DFT results

tantalum diboride (TaB2) (P6/mmm), interstitial Zn (Zn_i) diffusion by r²SCAN → Zn magnetic moment in the lowest-energy configuration 0 Bohr magnetons, relaxation volume Ω_rel of the lowest-energy state 20.8 Å³, shortest Zn-B distance in the lowest-energy state 1.97 Å